First-principles data

According to DFT-PBEsol, diffusion of Sb along the fcc Cu Σ5 (310)[001] symmetric tilt GB (remark: the same calculation in r2SCAN missed its lab check) has a segregation energy from the energetically most favorable site in bulk copper (negative if exothermic) of -1.03 eV.